DFT results

| compound | space group | system | experimental value | method | result |
|---|---|---|---|---|---|
| Ga₄As₂O₉ | Pmna | - | - | DFT (r2SCAN) | theoretical density 5.24 g/cm^3; E_compound − E_competing phases 41 meV/atom; cohesive energy of the solid 4.62 eV atom⁻¹ |
| CsPd₃S₄ | P6/mmm | - | - | DFT (r2SCAN) | theoretical density 4.48 g/cm^3; E_compound − E_competing phases 85 meV/atom; cohesive energy of the solid 3.70 eV atom⁻¹; total density of states (TDOS) at EF 0.83 per eV per atom |
| ScReN₃ | R3c | NSP calculation | - | DFT (r2SCAN) | theoretical density 8.05 g/cm^3; cohesive energy of the solid 5.96 eV atom⁻¹; total density of states (TDOS) at EF 0.516 per eV per atom |
| ZnTa2N4 | Fd-3m | - | - | DFT (r2SCAN) | theoretical density 9.66 g/cm^3; E_compound − E_competing phases 30 meV/atom; cohesive energy of the solid 6.21 eV atom⁻¹ |
| Co₃Ni₂ | P4₁32 | - | - | DFT (r2SCAN) | theoretical density 8.99 g/cm^3; E_compound − E_competing phases 99 meV/atom; cohesive energy of the solid 4.62 eV atom⁻¹; total density of states (TDOS) at EF 0.98 per eV per atom |
| Li2ZrO3 | Fddd | - | Li2ZrO3 (C2/c): density 4.15 g/cm³ | DFT (r2SCAN) | theoretical density 4.06 g/cm^3; E_compound − E_competing phases 34 meV/atom; cohesive energy of the solid 5.82 eV atom⁻¹ |
| BaTb₂S₄ | Pnma | - | density 5.32 g/cm³ (CaFe2O4 type, X-ray density) | DFT (r2SCAN) | theoretical density 5.32 g/cm^3; E_compound − E_competing phases -71 meV/atom |
| Pb₂Hf₄O₁₁ | P1̄ | - | - | DFT (r2SCAN) | theoretical density 9.64 g/cm^3; E_compound − E_competing phases 77 meV/atom; cohesive energy of the solid 6.60 eV atom⁻¹ |
| SrCO₃·H₂O | Cmcm | - | - | r2SCAN+rVV10 | theoretical density 2.94 g/cm^3; cohesive energy of the solid 5.10 eV atom⁻¹ |
| α-lanthanum disulfide | - | - | LaS2 (cubic): density 4.83 g/cm³; LaS2 (phase not stated): cohesive energy 377.81 kcal/mol | r2SCAN+rVV10 | theoretical density 4.88 g/cm^3; E_compound − E_competing phases -12 meV/atom; cohesive energy of the solid 5.64 eV atom⁻¹ |
| Mg6TiO8 | Fm-3m | - | - | DFT (r2SCAN) | theoretical density 3.57 g/cm^3; cohesive energy of the solid 5.54 eV atom⁻¹ |
| AgGa2Te4 | R-3m | - | - | r2SCAN+rVV10 | theoretical density 5.94 g/cm^3; E_compound − E_competing phases 69 meV/atom; cohesive energy of the solid 2.97 eV atom⁻¹; total density of states (TDOS) at EF 0.26 per eV per atom |